At the r2SCAN+rVV10 level, amorphous Al2O3 with 5.4 oxygen atoms per nm² of its clean surface exchanged for fluorine at 2 F per O (1.11 nm² cell) (remark: a rebuilt layer, which a real surface needn't reach; from a provisional projection; one patch of a glass that a learned potential made; the slab may be too thin) shows a F-Al ICOHP (avg.), added F attached to 2 Al of -5.17 eV and a mean ICOBI per F–Al bond, added F with 2 Al neighbours of 0.37.